Formula  System  Theory  Remark  Minimum Hf–O bond length [Å]  Hf-O bond length (max) [Å]  Minimum Hf–F bond length [Å]  Hf-F bond length (max) [Å]  d(Hf–O_ads) [Å]
a-HfO₂ with F coverage of 6.7 nm⁻²  surface Hf atom (bonded to 3 O and 3 F, and to O of the adsorbate; 2.7 Å below the adsorbate-free surface's top heavy atom) beside intact adsorbed Mo(CO)6, 0.84 nm⁻² coverage  r2SCAN+rVV10  one small patch, and a learned potential made the glass; the surface is metastable, as it has a lower form  1.95  2.03  2.20  2.24  2.38